Computed values

With DFT-PBEsol, we obtain for orthorhombic O1 Si1 Sr3 (space group Pnma, No. 62) (shear strain of +6.75% between the [010] and [001] directions) (remark: doubtful: the gap is so narrow that the bands may be inverted) a CBM effective mass of 0.12 m0.
Calculations on orthorhombic Hf1 O2 Se2 Zr1 (space group Pmm2, No. 25) with DFT-PBEsol yield a maximum first-shell Hf–neighbour separation r<sub>max</sub> of 1.972 Å.
With DFT (r2SCAN), we obtain for trigonal N3 Sc2 (space group P-3m1, No. 164) a near-Fermi-level density of states (DOS, window half-width ≈ 0.2 eV) of 0.737 states/eV per atom.
Calculations on monoclinic Mo1 Pt1 S6 V1 (space group Cm, No. 8) with PBEsol+DMFT yield a largest screened d-shell local moment in the paramagnetic phase of 0.216 Bohr magnetons, a max. instantaneous d moment of 1.781 Bohr magnetons and an effective mass enhancement of 1.137.